Within PBEsol ΔSCF on r2SCAN+rVV10 geometries, a surface Si atom (bonded to 3 O, and to O of the adsorbate; 1.5 Å below the adsorbate-free surface's top heavy atom) beside reacted HCOOH (split into CHO2 (on Si) and H (on O)) on SiO$_2$ (amorphous, dried, strained and exposed Si, free OH: 1.4/nm²) (surface coverage 0.69 nm⁻²) (remark: its lab check passed, but had no case like this; one small patch, and a learned potential made the glass; the surface is metastable, as it has a lower form; other products may be lower) is found to have a core-level Si 2p3/2 binding energy (from the vacuum level of the adsorbate-free surface, calibrated to one measured line) of 109.09 eV and a core-level Si 2p3/2 binding-energy shift (relative to the substrate's own line) of 0.52 eV.